First-principles data

With r²SCAN+rVV10, we obtain for RbRaBi (P63/mmc, No. 194) a computed bandgap of 0.23 eV. Calculations on Nb12AlSn3 (Pmmm, No. 47) with r2SCAN yield an average interband dielectric loss factor ε″ over the 800–2500 nm band of 45. With r2SCAN, we obtain for Mg6NiCu (Amm2, No. 38) a ρλ along the worst axis of 13.5 ×10⁻¹⁶ Ω m². With r2SCAN, we obtain for Zn2GeSiN4 (I-4, No. 82) an ab-plane hole mass of 1.5 m_e and an effective mass of holes in the c direction of 1.9 m_e. With r²SCAN+rVV10, we obtain for Sn2SeCl2 (R-3m, No. 166) a number of 5s electrons per tin atom in filled states of 1.9, a tin 5s band centre (filled states only, valence band top at zero) of -5.43 eV, a number of 5p electrons per tin atom in filled states of 1.5, a number of 4p electrons per selenium atom in filled states of 4.6, a selenium 4p band centre (filled states only, valence band top at zero) of -2.67 eV and a number of 3p electrons per chlorine atom in filled states of 5.4. Calculations on V3MoS6 (P6322, No. 182) with r2SCAN yield a magnetization M of 0.00 Bohr magnetons per atom. With r2SCAN, we obtain for MgTa2Ir3Sb3 (Cc, No. 9) a hole mass 5° off the c-axis of 0.72 m_e, a hole effective mass at 5° from the normal to the bc plane of 5.9 m_e and a hole eff. mass (b direction) of 7.9 m_e. With r²SCAN+rVV10, we obtain for Au2SiTe4 (I-42m, No. 121) an optical reflectivity R at 450 nm of 28 %, an optical reflectivity R at 550 nm of 21 %, an optical reflectivity R at 633 nm of 24 % and an optical reflectivity R at 650 nm of 24 %. With r2SCAN, we obtain for LaAg3 (P63/mmc, No. 194) an ε2 at 0.5 eV excluding the intraband (Drude) term of 21, an ε2 at 0.75 eV excluding the intraband (Drude) term of 42, an ε2 at 1 eV excluding the intraband (Drude) term of 55, an ε2 at 1.25 eV excluding the intraband (Drude) term of 39, an ε2 at 1.5 eV excluding the intraband (Drude) term of 27 and an ε2 at 2 eV excluding the intraband (Drude) term of 10. With r²SCAN+rVV10, we obtain for Rb2Tm2NpSe6 (C2/m) a cell volume per atom of 31.9 Å3/atom. With r2SCAN, we obtain for RhPt4Zn5 (P4/mmm, No. 123) a real part ε1 of the complex permittivity for 633 nm light of -6.1 and an ε″(633 nm) of 16. Calculations on RbK3Pt2As2 (Pm, No. 6) with r²SCAN+rVV10 yield a cell volume per atom of 27.3 Å3/atom. Calculations on Sr3ZnGa2 (Cmmm) with r2SCAN yield a mean Bader atomic volume of strontium of 21.4 Å3, a mean Bader atomic volume of zinc of 35.4 Å3 and a mean Bader atomic volume of gallium of 38.1 Å3. Calculations on YMnRuSi2 (I-4m2) with r2SCAN yield an optical reflectivity R at 450 nm of 44 %, an optical reflectivity R at 550 nm of 49 %, an optical reflectivity R at 633 nm of 54 % and an optical reflectivity R at 650 nm of 53 %. With HSE06, we obtain for LiLuNiSn (F-43m, No. 216) a computed bandgap of 0.55 eV. Calculations on Ba4ErRu3O12 (Cm, No. 8) with r2SCAN yield a total moment (4f moments not included) of 0.00 μB per formula unit.